DFT results

Compound & Case & Theory & Remark & Result \\
\hline
amorphous Ga2O3 & O atom (bonded to 3 Ga; 3.05 Å from the defect) at interstitial H (charge -1; as H on metal; nearest metals Ga at 1.5 Å, Ga at 2.9 Å, Ga at 2.9 Å, Ga at 3.0 Å and Ga at 3.3 Å) & HSE06 on r²SCAN geometries & such values missed their lab check; a learned potential made the glass; usually not the lowest form at this charge & oxygen-17 quadrupolar coupling C_Q 6.13 MHz \\
reduced-density amorphous InGaZnO$_{4}$ (ρ = 5.24 g cm⁻³) & O atom (of a hydroxyl; neighbours Ga at 1.89 Å (which has 4 O), In at 2.31 Å (4 O); H at 0.975 Å; 0.97 Å from the defect) at interstitial H (charge -1; as a hydroxyl; nearest metals Ga at 2.5 Å, In at 2.8 Å, Zn at 3.1 Å, Ga at 3.2 Å and Zn at 5.4 Å) & DFT-r2SCAN & such values missed their lab check; a learned potential made the glass; it may ionize in a larger cell; metals trap two of the electrons, and in HSE06 such forms are almost never as stable as charge +1; includes a lasting rearrangement of the glass & oxygen-17 quadrupolar coupling C_Q -6.48 MHz; η (EFG) 0.69 \\
amorphous In-Ga-Zn-O (In:Ga:Zn = 1:1:2) & O atom (bonded to 2 In and 1 Ga at 1.88 to 2.10 Å), defect-free, melt-quenched sample 6 & DFT-r2SCAN & such values missed their lab check; a learned potential made the glass & oxygen-17 quadrupolar coupling C_Q 5.10 MHz; η (EFG) 0.81 \\
amorphous In-Ga-Zn oxide (In:Ga:Zn = 4:2:3) & O atom (bonded to 3 In at 2.07 to 2.17 Å), defect-free, quenched sample 5 & LAK on r²SCAN geometries & such values missed their lab check; a learned potential made the glass & oxygen-17 quadrupolar coupling C_Q 4.16 MHz \\
amorphous In-Ga-Zn-O (In:Ga:Zn = 1:1:4) & O atom (bonded to 1 In and 3 Zn at 2.00 to 2.23 Å), defect-free, melt-quenched sample 1 & HSE06 on r²SCAN geometries & such values missed their lab check; a learned potential made the glass & oxygen-17 quadrupolar coupling C_Q 3.64 MHz \\
amorphous In-Ga-Zn-O (In:Ga:Zn = 5:1:6) & O atom (neighbours Zn at 2.00 Å (which has 4 O), In at 2.10 Å (5 O), In at 2.11 Å (6 O), Zn at 2.13 Å (4 O); 2.59 Å from the defect) at an O vacancy (charge 0; the missing O was bonded to 2 In and 2 Zn; nearest metals In at 1.4 Å, Zn at 2.2 Å, Zn at 2.6 Å, Zn at 2.6 Å and In at 2.7 Å) & DFT-r2SCAN & such values missed their lab check; a learned potential made the glass & oxygen-17 quadrupolar coupling C_Q 1.80 MHz; η (EFG) 0.43 \\
indium zinc oxide (amorphous, 1 In per 3 Zn) & O atom (bonded to 1 In and 3 Zn at 1.96 to 2.18 Å), defect-free, melt-quenched sample 1 & LAK on r²SCAN geometries & such values missed their lab check; a learned potential made the glass; the sign means little, as η is near 1 & oxygen-17 quadrupolar coupling C_Q 1.50 MHz \\
amorphous In-Ga-Zn oxide (In:Ga:Zn = 2:2:1) & O atom (bonded to 1 In, 2 Ga and 1 Zn at 1.93 to 2.35 Å), defect-free, quenched sample 1 & LAK on r²SCAN geometries & such values missed their lab check; a learned potential made the glass & oxygen-17 quadrupolar coupling C_Q 4.39 MHz \\
amorphous In-Ga-Zn oxide (In:Ga:Zn = 2:1:1) & O atom (neighbours Zn at 1.93 Å (which has 4 O), In at 2.09 Å (4 O), In at 2.29 Å (5 O), Zn at 2.42 Å (5 O); 2.71 Å from the defect) at an O vacancy (charge +2; the missing O was bonded to 2 In and 1 Ga; nearest metals In at 2.2 Å, Ga at 2.7 Å, Zn at 2.7 Å, In at 2.7 Å and Zn at 3.0 Å) & DFT-r2SCAN & such values missed their lab check; a learned potential made the glass & oxygen-17 quadrupolar coupling C_Q -5.42 MHz; η (EFG) 0.76 \\
amorphous Ga-Zn oxide (Ga:Zn = 1:1) & O atom (bonded to 2 Ga and 1 Zn at 1.85 to 1.95 Å) (the higher in coupling of 2 such), defect-free, quenched sample 1 & r²SCAN with semicore states & such values missed their lab check; a learned potential made the glass & oxygen-17 quadrupolar coupling C_Q 4.02 MHz \\
amorphous In-Ga-Zn oxide (In:Ga:Zn = 1:3:2) & O atom (bonded to 2 In and 1 Ga; 3.00 Å from the defect) at interstitial H (charge -1; as a hydroxyl; nearest metals Zn at 2.6 Å, Ga at 2.6 Å, Ga at 2.7 Å, In at 3.3 Å and In at 3.3 Å) & HSE06 on r²SCAN geometries & such values missed their lab check; a learned potential made the glass; metals trap two of the electrons, and in HSE06 such forms are almost never as stable as charge +1 & oxygen-17 quadrupolar coupling C_Q 5.42 MHz \\
amorphous In-Ga-Zn oxide (In:Ga:Zn = 3:1:2) & O atom (bonded to 2 In and 2 Zn; 2.68 Å from the defect) at an O vacancy holding one H (charge -1; as H on metal; the missing O was bonded to 3 In and 1 Zn; nearest metals In at 1.7 Å, In at 2.1 Å, In at 2.5 Å, In at 2.7 Å and Zn at 3.7 Å) & DFT-r2SCAN & such values missed their lab check; a learned potential made the glass; it may ionize in a larger cell; metals trap two of the electrons, and in HSE06 such forms are almost never as stable as charge +1 & oxygen-17 quadrupolar coupling C_Q -3.09 MHz; η (EFG) 0.67 \\
gallium zinc oxide (amorphous, 1 Ga per 5 Zn) & O atom (bonded to 2 Ga and 1 Zn; 3.46 Å from the defect) at interstitial H (charge +1; as a hydroxyl; nearest metals Zn at 2.4 Å, Zn at 2.6 Å, Zn at 2.6 Å, Zn at 3.0 Å and Ga at 3.0 Å) & DFT-r2SCAN & such values missed their lab check; a learned potential made the glass & oxygen-17 quadrupolar coupling C_Q 5.20 MHz; η (EFG) 0.78 \\
amorphous In-Ga-Zn-O (In:Ga:Zn = 5:1:3) & O atom (bonded to 2 In and 2 Zn; 3.44 Å from the defect) at an O vacancy (charge 0; the missing O was bonded to 3 In and 1 Zn; nearest metals Zn at 1.6 Å, In at 2.0 Å, In at 2.2 Å, In at 2.4 Å and In at 3.6 Å) & LAK on r²SCAN geometries & such values missed their lab check; a learned potential made the glass; it may ionize in a larger cell & oxygen-17 quadrupolar coupling C_Q 2.81 MHz \\
indium gallium oxide (amorphous, 1 In per 2 Ga) & O atom (bonded to 1 In and 2 Ga; 2.84 Å from the defect) at an O vacancy holding two H (charge 0; as two H on metals; the missing O was bonded to 4 Ga; nearest metals Ga at 1.6 Å, Ga at 2.1 Å, Ga at 2.3 Å, Ga at 2.3 Å and Ga at 3.2 Å) & HSE06 on r²SCAN geometries & such values missed their lab check; a learned potential made the glass & oxygen-17 quadrupolar coupling C_Q 5.69 MHz \\
amorphous In-Ga-Zn-O (In:Ga:Zn = 1:4:1) & O atom (bonded to 2 In and 1 Ga at 1.83 to 2.09 Å), defect-free, melt-quenched sample 2 & HSE06 on r²SCAN geometries & such values missed their lab check; a learned potential made the glass & oxygen-17 quadrupolar coupling C_Q 5.56 MHz \\